Simulation summary

compound  case  theory  net spin moment of the cell [μB]  largest spin moment on one atom [μB]
magnesium metasilicate post-perovskite  Ti<sub>Mg</sub>, substitution level 1/10  SCAN+rVV10  2  1.625